Computed values

monoclinic BiVP2Br2 (Pm, no. 6), atomically thin sheet, 1 layer; DFT-LDA (remark: doubtful: it includes the strain energy of another functional's geometry); formation energy -0.25 eV/atom
PdTeSe (P3m1); DFT (PBEsol); formation energy -0.33 eV/atom